First-principles data

Compound	Space group	System	Functional	Result
Ca3Al2Si2Te2	R-3m	temperature: 300	r²SCAN	fractional four-phonon contribution to the inverse lifetime of heat-carrying phonons at 300 K from Boltzmann transport theory at the r2SCAN level 7.7 %; phonon mean-free-path at a normalised accumulated thermal conductivity of 0.5 at 300 K (Peierls–Boltzmann equation, r²SCAN) 27.3 nm
Ca3HgO4	R-3	temperature: 300	r²SCAN	fractional four-phonon contribution to the inverse lifetime of heat-carrying phonons at 300 K from Boltzmann transport theory at the r2SCAN level 11.2 %; phonon mean-free-path at a normalised accumulated thermal conductivity of 0.5 at 300 K (Peierls–Boltzmann equation, r²SCAN) 15.9 nm
Sc7As3Se6	P4/mmm	temperature: 300	r²SCAN	fractional four-phonon contribution to the inverse lifetime of heat-carrying phonons at 300 K from Boltzmann transport theory at the r2SCAN level 8.1 %; phonon mean-free-path at a normalised accumulated thermal conductivity of 0.5 at 300 K (Peierls–Boltzmann equation, r²SCAN) 47.1 nm
Ru4Os5Ga3Al3Si9	P-1	temperature: 300	r²SCAN	fractional four-phonon contribution to the inverse lifetime of heat-carrying phonons at 300 K from Boltzmann transport theory at the r2SCAN level 6.0 %; phonon mean-free-path at a normalised accumulated thermal conductivity of 0.5 at 300 K (Peierls–Boltzmann equation, r²SCAN) 64.2 nm
ZnGe5As2	P-4m2	temperature: 300	r²SCAN	fractional four-phonon contribution to the inverse lifetime of heat-carrying phonons at 300 K from Boltzmann transport theory at the r2SCAN level 8.3 %; phonon mean-free-path at a normalised accumulated thermal conductivity of 0.5 at 300 K (Peierls–Boltzmann equation, r²SCAN) 210.7 nm; increase in κL from natural abundance to isotopically pure at 300 K in r2SCAN 6.5 %
Pb3BiNiNb3O13	Cc	temperature: 300	r²SCAN	fractional four-phonon contribution to the inverse lifetime of heat-carrying phonons at 300 K from Boltzmann transport theory at the r2SCAN level 24.5 %; phonon mean-free-path at a normalised accumulated thermal conductivity of 0.5 at 300 K (Peierls–Boltzmann equation, r²SCAN) 1.0 nm
MnGeO4	P21/c	temperature: 300, grain: 20	r²SCAN	fractional four-phonon contribution to the inverse lifetime of heat-carrying phonons at 300 K from Boltzmann transport theory at the r2SCAN level 2.7 %; phonon mean-free-path at a normalised accumulated thermal conductivity of 0.5 at 300 K (Peierls–Boltzmann equation, r²SCAN) 80.1 nm
PtI2	Cmce	temperature: 300	r²SCAN+rVV10	fractional four-phonon contribution to the inverse lifetime of heat-carrying phonons at 300 K from Boltzmann transport theory at the r2SCAN level 11.4 %; phonon mean-free-path at a normalised accumulated thermal conductivity of 0.5 at 300 K (Peierls–Boltzmann equation, r²SCAN) 36.0 nm